Computed values

monoclinic Ge3P4Sn [#12]
functional: PET-OMAD-S+D3(BJ) (machine-learned potential)
E_form: 0.04 eV/atom

orthorhombic C2MnY [#63], spins up-down-up-down
functional: PBEsol
DOS within ~0.4 eV of EF: 0.541 states/eV per atom
maximum spin magnetic moment on a single atom: 1.003 Bohr magnetons
ΔE vs. the calculation with initially parallel spins: 48.64 meV per Mn atom

triclinic Ge3HfSe12Sn2 [#1]
functional: HSE06
theoretical minimum direct energy gap: 2.145 eV

HfTi3N2 [P4mm], +2.25% uniaxial strain along [001], other dimensions held
functional: r2SCAN
average nearest-neighbor distance: 2.120 Å
shortest Ti–X distance (X in the first shell): 2.038 Å
longest Ti–neighbour distance in the first coordination sphere: 2.212 Å

Ag3TlHfS4 [P-43m]
functional: WC
effective mass of electrons: 0.49 m_e

nickeline (nickel arsenide) [#194], -1.5% biaxial strain in the (10-10) plane
functional: revTPSS
theoretical VBM–CBM gap: 0.00 eV
experimental value: unstrained NiAs (niccolite, P63/mmc): band gap 0 eV (metallic, no gap)

KMnCl3 [Pm-3m], at 4 GPa
functional: DD-r²SCANH
magnetic moment: 0.00 μB per atom

tetragonal AgIn2Ni3Zr2 [#115]
functional: PET-OMat-S (machine-learned potential)
mean atomic volume: 16.7 Å^3/atom

stannite Cu2ZnSiS4 [I-42m], -1.6% biaxial strain in the (110) plane
functional: HSE06
strong optical absorption onset E_onset at 10 μm⁻¹: 3.992 eV
optical reflectance for 589 nm light: 18.37 %
index of refraction n for 589 nm light: 2.500
k (589 nm): 0.000
index of refraction n for 193 nm light: 2.672
k (193 nm): 1.409

triclinic Mg3Pb2S4Se2Zn [#1], on the lattice of Mg3ZnCd2S4Se2
functional: r²SCAN-L
effective mass of electrons: 0.84 m_e

orthorhombic AgMoRu5W [#38], +1.6% biaxial strain in the (001) plane
functional: WC
remark: doubtful: the average over energy may be far from the value at the Fermi level itself, and can even change the other way
DOS within ~0.2 eV of EF: 0.837 states/eV per atom

monoclinic Nb2O6Ti [#15]
functional: MACE-MPA-0 (machine-learned potential)
E_form: -2.75 eV/atom

NbV2P [Cmcm], -1% biaxial strain in the (001) plane
functional: PBEsol
theoretical VBM–CBM gap: 0.00 eV

cubic CoCu4Nb [#216]
functional: MACE-MPA-0 (machine-learned potential)
polycrystalline longitudinal sound velocity: 5.512 km s⁻¹
polycrystalline transverse sound velocity: 2.813 km s⁻¹
elastic Debye temperature θD: 402.7 K

tetragonal Br2Cl4Cs2Te [#139]
functional: PBEsol
E_form: -1.35 eV/atom

orthorhombic Al3Au2HfPtZr2 [#38]
functional: SevenNet-0 (machine-learned potential)
bulk modulus: 131 GPa

In7GaSe4S4 [P3m1], at 2 GPa
functional: HSE06+D3
lattice parameter along the a axis: 3.860 Å
c: 32.24 Å
density: 5.259 g/cc
average nearest-neighbor distance: 2.537 Å
shortest Se–X distance (X in the first shell): 2.591 Å
longest Se–neighbour distance in the first coordination sphere: 2.595 Å

monoclinic MoNiPt3 [#15]
functional: PET-OMat-S (machine-learned potential)
bulk modulus: 240 GPa

orthorhombic Au3Ba8Cu3Zn2 [#42], Fmm2 order with 25% unlike pairs
functional: r2SCAN
theoretical VBM–CBM gap: 0.00 eV

Be2Zn3S3Te2 [R3m], +3.6% shear strain between [0001] and [1-100]
functional: PBEsol
directionally averaged hole effective mass (harmonic mean): 0.286 m_e
E_strain: 2.266 meV per atom
shear stress component: 0.987 GPa

monoclinic BaI4V [#10], spins up-up-down
functional: LDA
magnetic moment: 0.17 μB per atom

orthorhombic Li8O8SnZr [#38]
functional: mBJ
effective mass of electrons: 0.89 m_e

LiGaS2 [Amm2]
functional: PBEsol
E_form: -0.91 eV/atom

rhombohedral Cd4MgS4Te [#160], +2.4% uniaxial strain along [0001], other dimensions held
functional: MACE-MPA-0 (machine-learned potential)
E_strain: 3.598 meV per atom
uniaxial stress σ (positive in tension): 1.736 GPa

orthorhombic Hg2MgS6Zn3 [#25], at 2 GPa
functional: PBEsol
mean atomic volume: 21.1 Å^3/atom

monoclinic AuInNi4 [#12]
functional: PBEsol
DOS within ~0.2 eV of EF: 1.238 states/eV per atom

monoclinic As2BiLa6P3 [#12]
functional: r2SCAN
E_form: -1.73 eV/atom

Ta2V [I4/mmm]
functional: r2SCAN
DOS within ~0.2 eV of EF: 1.498 states/eV per atom
Fermi-surface average of vF: 4.069 10⁵ m/s
modulus of rigidity (Hill average): 51.06 GPa
Young's modulus (Voigt–Reuss–Hill average): 141.0 GPa
elastic tensor component C11: 277.8 GPa
elastic tensor component C12: 148.6 GPa

rhombohedral AgAl4CoRh2 [#166]
functional: optB88-vdW
DOS within ~0.2 eV of EF: 0.502 states/eV per atom

monoclinic Mn2SeTe [#8]
functional: PBEsol+SOC
magnetic moment: 0.00 μB per atom

L12 Fe3Ge
functional: PBEsol+SOC
magnetic moment: 1.56 μB per atom
experimental value: saturation moment per atom 1.65 μB (cubic)

rhombohedral F6InSb [#148]
functional: HSE06
remark: doubtful: it relaxed to a cell whose proportions differ from the given one's by over 8%
theoretical minimum direct energy gap: 4.783 eV
directionally averaged hole effective mass (harmonic mean): 1.061 m_e